compound; system; theory; remark; core-level Al 2p3/2 binding energy (from the Fermi level, calibrated to one measured line) [eV]
bare Cu(111) surface; Al atom (bonded to 3 C, and to 3 Cu of the surface) of intact adsorbed AlMe3, coverage 1.14 per nm²; RPBE ΔSCF on r2SCAN+rVV10 geometries; "its lab check passed, but had no case like this; its calibration, in a metal, may not carry over"; 72.34